1. ordered NiS0.5Se0.5 [No. 115], constrained to the Pt2SSe lattice: GAM calculated E_gap 0.00 eV
2. Ga3PtCd3Ge2 [No. 189]: LDA (remark: doubtful: it includes the strain energy of another functional's geometry) formation enthalpy -0.05 eV atom⁻¹
3. Pt5Lu [No. 191]: r2SCAN formation enthalpy -0.67 eV atom⁻¹
4. SrSnO3 [Imma], +3.6% uniaxial strain along [010], other dimensions held: PBEsol energy relative to the unstrained structure 12.07 meV per atom, σ (uniaxial, tension positive) 8.014 GPa
5. In3Ir4Fe [No. 123], under biaxial strain of +2.4% in the (001) plane, other dimensions fixed: r2SCAN magnetization M 0.58 μB/atom
6. Sn3Co2Fe3 [No. 160], at 3 gigapascals: PBEsol volume per atom 13.6 Å^3/atom
7. YPd6Sb [P4/mmm], -1.2% uniaxial strain along [001]: PBEsol mean density of states in a window of roughly ±0.2 eV centred on EF 0.368 states/eV per atom, energy relative to the unstrained structure 0.990 meV per atom, σ (uniaxial, tension positive) -1.513 GPa
8. Ir3Ca5S12 [No. 189], uniaxial [1-100] strain of +0.8%: HSE06 mean density of states in a window of roughly ±0.4 eV centred on EF 0.405 states/eV per atom